Calculated properties

Calculations on SiGe in P3m1 with PBEsol yield a Hill-averaged shear modulus GH of 53.14 GPa, a Young's modulus E in the Hill approximation of 131.0 GPa, an elastic tensor component C11 of 160.5 GPa, an elastic tensor component C12 of 51.22 GPa and an elastic tensor component C13 of 31.33 GPa.